Calculated properties

Q: What does HSE12s give for PbFCl-type BaFCl ([001], [110] shear strain component = +2.4%)?
A: The computed min. direct gap is 6.928 eV, the strain-induced change in total energy is 0.859 meV/atom and the shear stress τ is 0.492 GPa.